DFT results

Formula & Symmetry & Case & Theory & Result \\
\hline
In3 Sb2 & P-3m1 & (10-10) facet, 8.5 Å film & r²SCAN & calculated band gap E$_{g}$ 0.00 eV \\
Sr2Pt3NiAl4 & P-4m2 & neutral Al-on-Sr antisite, 30-atom cell, from the pure elements & GGA-PBEsol & energy of formation 2.11 eV \\